Computed values

- Ag2CdGeSe3Te in Cm: HSE06 ΔH$_{f}$ -0.37 eV atom⁻¹
- triclinic ZnCdN$_{12}$ in P1, triclinic: HSE06 ΔH$_{f}$ 0.52 eV atom⁻¹
- InSnSb in F-43m: PBEsol ΔH$_{f}$ 0.15 eV atom⁻¹
- triclinic ZnIn$_{3}$AsTe$_{4}$ in P1, triclinic: PET-OMAD-S (machine-learned potential) ΔH$_{f}$ -0.30 eV atom⁻¹
- orthorhombic TaWSi$_{2}$ in Amm2, orthorhombic: PET-OMat-S (machine-learned potential) ΔH$_{f}$ -0.21 eV atom⁻¹
- Zr4GaSi in I422: PBEsol ΔH$_{f}$ -0.68 eV atom⁻¹
- rhombohedral CaSb$_{2}$HfO$_{6}$ in R3, rhombohedral: r2SCAN (remark: doubtful) ΔH$_{f}$ -2.44 eV atom⁻¹
- hexagonal SrNi$_{2}$Cu$_{3}$ in P6/mmm, hexagonal: LAK ΔH$_{f}$ 0.03 eV atom⁻¹
- orthorhombic VWAuPt in Pmmm, orthorhombic: revTPSS ΔH$_{f}$ -0.02 eV atom⁻¹
- SrCu2Al in P63/mmc: PBEsol ΔH$_{f}$ -0.22 eV atom⁻¹
- WTaGeSi3 in Amm2: PBEsol ΔH$_{f}$ -0.38 eV atom⁻¹
- ZrCuGe2 in P4/nmm: MACE-MPA-0 (machine-learned potential) ΔH$_{f}$ -0.49 eV atom⁻¹
- rhombohedral AuAg$_{2}$Sn$_{2}$Sb in R$\bar{3}$m, rhombohedral: LDA (remark: doubtful: it includes the strain energy of another functional's geometry) ΔH$_{f}$ 0.23 eV atom⁻¹
- monoclinic K$_{2}$AcLaS$_{4}$ in P2/m, monoclinic: r2SCAN ΔH$_{f}$ -2.21 eV atom⁻¹
- tetragonal CsAgI$_{2}$ in P4/nmm, tetragonal: MS0 ΔH$_{f}$ -1.04 eV atom⁻¹
- hexagonal La$_{2}$Pd$_{2}$GaAs in P$\bar{6}$m2, hexagonal: PBEsol ΔH$_{f}$ -1.00 eV atom⁻¹